Computed values

RPBE on rescaled rev-vdW-DF2 geometries predicts that a layer of atomically adsorbed O on the Si-terminated NbSi₂(101̄2) face (9.8 O/nm²) (remark: the same calculation in rev-vdW-DF2 missed its lab check on pure metals; the layer reconstructs the surface, and other reconstructions may be lower; metastable, as a structure with one of the layer's atoms under the surface lies lower) has a reaction energy per O atom for H₂O(g) → O* + H₂(g), negative if exothermic of -0.98 eV.
ωB97M-V/SMD//B3LYP-D4 gives TS-2 of aqueous H₂O₂ attack, O–O bond preserved, cleaving the Ti–O bond in Ti(OH)F₂-OTi(OH)₃, a TiO₂ cluster model (3 further explicit waters, etchant at 1 mol/L, a path on which the metal first binds the new group; at this point: H transfer) a WBI(Ti–O_leaving) of 1.11, an IAO atomic charge at the Ti centre of 1.54 e and a leaving O atom charge (IAO) of -0.68 e.
HSE06 gives the Be_C–Be_C complex in C [#227] (charge +1, spin 1/2, about Cs symmetry, nucleus: Be with 3 C at 1.80 to 1.86 Å and 1 Be at 1.84 Å, part of the defect, 1.8 Å from the atom with the most spin) an isotropic ⁹Be HFCC a_iso of 7.90 MHz, an axial component b of the beryllium-9 hyperfine tensor (A∥ = A_iso + 2b) of -1.96 MHz, a quadrupole interaction constant eQV_zz/h for ⁹Be of 0.31 MHz, a ηQ of 0.49, a net unpaired spin inside the atomic Voronoi polyhedron of 0.080 electrons and a s-orbital spin population in the atom's PAW sphere of -0.005 electrons.
PBEsol on r2SCAN geometries predicts that the recoil ejection of F from the surface of H-terminated Si(111) (one H per surface Si) after addition of 2.6 HF per nm² (momentum imparted along the outward normal to the topmost atom, F, held to the surface by 1 F-Si bond, 1.15 nm² surface cell at 0 K) (remark: the same calculation in r2SCAN missed its lab check on differences between elements' cohesive energies) has a frozen-geometry removal energy E_rem of neutral F of 7.07 eV.